Calculated properties

regular Si-Si bond with added NH near the interface of nitrided SiO2 on Si(001), 1.2 Å deep in Si, measured from interface 1
functional: HISS
remark: one site in one model; a metastable level in HSE06; a lower structure may be missing; the same calculation in HSE06 missed its lab check
(-1/-2) charge transition level above the Si VBM: 1.31 eV